[PBE0] molybdenum(III) chloride (No. 167) (remark: not the ground state): lowest ω_opt(Γ) (< 0 if imaginary) = 107.3 cm⁻¹
[r²SCAN] PbSr3Te4 (No. 123): lowest ω_opt(Γ) (< 0 if imaginary) = -27.15 cm⁻¹, direction-averaged optical dielectric constant = 8.081, mean long-wavelength refractive index = 2.843
[r²SCAN] Li2GeSe3 (No. 44), +1% equibiaxial strain in (001): lowest ω_opt(Γ) (< 0 if imaginary) = 52.94 cm⁻¹
[r²SCAN] AuTi3 (No. 123): lowest ω_opt(Γ) (< 0 if imaginary) = 102.2 cm⁻¹
[rVV10] Ti5S2Se6Te2 (No. 156), +2% (0001) biaxial strain, out-of-plane dimension fixed: lowest ω_opt(Γ) (< 0 if imaginary) = 13.83 cm⁻¹
[r²SCAN] NbYSe4 (No. 15): lowest ω_opt(Γ) (< 0 if imaginary) = 56.91 cm⁻¹
[HSE] Al4CoAg3 (No. 123): lowest ω_opt(Γ) (< 0 if imaginary) = 45.73 cm⁻¹
[MACE-MPA-0 (machine-learned potential)] lanthanum digermanide (No. 141), same cell size and shape as LaSi2: lowest ω_opt(Γ) (< 0 if imaginary) = -41.87 cm⁻¹
[r²SCAN] Ga2Sb (No. 194), +1.2% strain applied along the [0001] axis: lowest ω_opt(Γ) (< 0 if imaginary) = -60.52 cm⁻¹
[r²SCAN] dimagnesium silicate (No. 164), -2.4% strain applied along the [1-100] axis: lowest ω_opt(Γ) (< 0 if imaginary) = 150.2 cm⁻¹, direction-averaged optical dielectric constant = 2.716, mean long-wavelength refractive index = 1.648 [experiment: unstrained Mg2SiO4 (olivine): refractive index 1.651 (at 589 nm, mean index)]
[GGA-PBEsol] Mo2VTa3 (No. 123): lowest ω_opt(Γ) (< 0 if imaginary) = 62.53 cm⁻¹, e-ph resistivity at 300 K (I ∥ ab) = 10.86 μΩ-cm, phonon-limited resistivity along the c axis at 300 K = 15.71 μΩ-cm, electron-phonon coupling constant λ = 0.581, electron mean free path at 300 K = 5.725 nm
[MACE-MPA-0 (machine-learned potential)] Al4YLa3S12 (No. 6): lowest ω_opt(Γ) (< 0 if imaginary) = 68.15 cm⁻¹
[rev-vdW-DF2] montroydite (HgO) (Pnma): lowest ω_opt(Γ) (< 0 if imaginary) = 36.06 cm⁻¹
[GGA-PBEsol] Nb3W5 (No. 6): lowest ω_opt(Γ) (< 0 if imaginary) = 94.01 cm⁻¹, electron-phonon coupling constant λ = 0.577, electron mean free path at 300 K = 3.232 nm
[rVV10] silicon dioxide (No. 72), pressurized to 6 GPa (remark: doubtful: it relaxed to a cell whose proportions differ from the given one's by over 8%): lowest ω_opt(Γ) (< 0 if imaginary) = 247.8 cm⁻¹
[GGA-PBEsol] Sn4Cu (No. 68), +1% strain applied along the [010] axis: lowest ω_opt(Γ) (< 0 if imaginary) = 35.51 cm⁻¹